With r2SCAN meta-GGA, we obtain for La diffusion by exchange with a vacancy in SiTi [Pnma] (substituting for Si, with an Si vacancy partner, cell setting b < c < a) (remark: this method missed its lab check) an activation energy of diffusion at a fixed vacancy concentration of 0.76 eV.
Calculations on a shorted SrMoO3(001)/KNbO3(001)/SrMoO3(001) MFM stack (tetragonal P4mm ferroelectric, SrO electrode termination) (17 cation planes thick, ending in NbO2, cubic perovskite SrMoO3 strained to fit the film, started as one domain, polarity named as it started, planes counted from the interface that the polarization points away from) with r2SCAN+rVV10 (remark: not checked against measurements; the film split into two opposed domains, so its polarization and field are only means) yield a mean cation Bader charge in cation plane 1 of 2.76 e, a mean cation Bader charge in cation plane 2 of 0.83 e, a mean cation Bader charge in cation plane 3 of 2.84 e, a mean cation Bader charge in cation plane 4 of 0.83 e, a mean cation Bader charge in cation plane 5 of 2.84 e and a mean cation Bader charge in cation plane 6 of 0.83 e.
With RPBE, we obtain for the H-vacancy pair (H(i)–V(Nb)) in NbSi2 [P6_222] (remark: not checked against measurements) a formation energy relative to that of H's most stable site (extreme Nb-rich limit, where a native defect costs no energy) of 3.87 eV, a formation energy relative to that of H's most stable site (extreme Si-rich limit, where a native defect costs no energy) of 0.00 eV and a formation energy relative to that of H's most stable site (chemical potentials midway between their two extremes) of 1.77 eV.
Calculations on the Si dangling bond backed by N_2O, with added Cl, in the interface region of Si2N2O on a Si(001) substrate (d_int = 3.5 Å (in a-Si2N2O, from interface #1)) with HISS (remark: one site in one model; shallow levels aren't counted; a lower structure may be missing) yield a stable charge across the gap of Si of 0.00 e.
With PBEsol on r2SCAN geometries, we obtain for Re migration by the vacancy mechanism in ScAl [Pm-3m] (starting from Re on Sc's site and a vacancy of Sc, whose lowest pair has Re moved to Al's site) (remark: the same calculation in r2SCAN missed its lab check) an activation energy of diffusion at a fixed vacancy concentration of 1.21 eV.
Calculations on the reaction PbBr* + F* + SiBr4(g) → PbBr2* + SiFBr3(g) at a top Pb atom (originally bonded to 7 F) on PbF2 (β polymorph), (111) surface (in-plane supercell area: 1.35 nm2) with RPBE//r2SCAN+rVV10 (remark: not checked against measurements; may include a rearrangement of the surface) yield a reaction energy of the ligand's uptake of -0.23 eV.
With BEEF-vdW on rescaled rev-vdW-DF2 geometries, we obtain for interstitial N in the subsurface of Si-terminated PtSi(011) (axis order b < a < c, 1.3 nm⁻² of N, most stable site (depth ≤ 2.37 Å)) (remark: the same calculation in rev-vdW-DF2 missed its lab check on pure metals; a whole plane shifted sideways, so it may depend on the slab's size) an absorption energy (N taken from gaseous NH3 minus 3/2 H2, negative if exothermic) of 2.00 eV.
Calculations on the reaction Hf-O + H2O → Hf-OH + H-O of one molecule with one Hf-O bond in a-La2Hf2O7 (at a representative 2.27 Å Hf–O bond, attacked Hf coordinated by 6 O, leaving O by 2 Hf and 2 La at 90°, 97° and 171° to the bond) with r2SCAN+rVV10 (remark: a learned potential made the glass; other bonds change too; the molecule falls apart with no barrier; the energy may include a settling of the glass) yield a zero-point correction to the reaction energy (from the free gas and the empty glass) of 0.12 eV.